| Formula | Case | Method | Remark | Result |
|---|---|---|---|---|
| CH₃N(CH₃)CH₂C(CH₃)O loss from surface-bound Ni(CH₃N(CH₃)CH₂C(CH₃)O), with both fragments remaining adsorbed, on Ni/Si-terminated NiSi(111) | - | rev-vdW-DF2 | this method puts whole depositions too far uphill | reaction energy for separately adsorbed reactants and products -0.35 eV |
| bare Ru(0001) | reaction [C4H10O3P]H* + Hf(NEtMe)4 → [C4H10O3P]Hf(NEtMe)3* + HNEtMe (Hf(NEtMe)4 = tetrakis(ethylmethylamido)hafnium) at a full inhibitor layer of butylphosphonic acid (bound by BuPO3H2 → PC4H10O3* + ½ H2; 5.7 per nm²), less one molecule per cell,, 1.57 nm² cell | rev-vdW-DF2//r²SCAN+rVV10 | not checked against measurements; a chelated product may be lower; a product has no bond to the surface, and might desorb; the reference layer relaxed to a lower form | adsorbed-product state energy with respect to the isolated reactants -1.39 eV |
| bare Mo(110) | reaction Hf(NMe2)4 → Hf(NMe2)3* + NMe2* (Hf(NMe2)4 = tetrakis(dimethylamido)hafnium) at a full inhibitor layer of trimethoxy(propyl)silane (bound by Si(nPr)(OMe)3 → SiC5H13O2* + CH2O* + ½ H2; 2.0 per nm²), 1.54 nm² cell | rev-vdW-DF2//r²SCAN+rVV10 | not checked against measurements; the inhibitors move aside, over an unknown barrier | adsorbed-product state energy with respect to the isolated reactants 0.08 eV |
| bare WC(0001), ending in W | reaction MoCl5 → MoCl4* + Cl*, 0.88 nm² supercell | rev-vdW-DF2//r²SCAN+rVV10 | not checked against measurements | E(adsorbed products) − E(separated reactants), with the surface annealed -6.45 eV |
| splitting of chemisorbed SiBrI₂ into adsorbed SiBrI and an iodine adatom on Si-terminated WSi₂(112) with the tetragonal structure | - | optB88-vdW//rev-vdW-DF2 | not checked against measurements | reaction energy for separately adsorbed reactants and products -0.57 eV |
| the reaction SiH2F2* → SiHF2* + H* on W(110) | - | RPBE//rev-vdW-DF2 | not checked against measurements | reaction energy for separately adsorbed reactants and products -0.10 eV |
| bond scission of adsorbed CH₃CHC that gives CH₂CHC* and H* on iridium (211) | - | r²SCAN+rVV10//rev-vdW-DF2 | not checked against measurements | reaction energy for separately adsorbed reactants and products -0.70 eV |
| amorphous Al₂O₃ film surface with an areal OH density of 7.2/nm² | reaction acetone → C3H5O* + H* (as an enolate), 1.11 nm² supercell | HSE06-D3(BJ)//r²SCAN+rVV10 | not checked against measurements; one patch of a glass that a learned potential made; other bonds change too; the slab has a lower form | E(adsorbed products) − E(separated reactants), with the surface annealed -0.66 eV |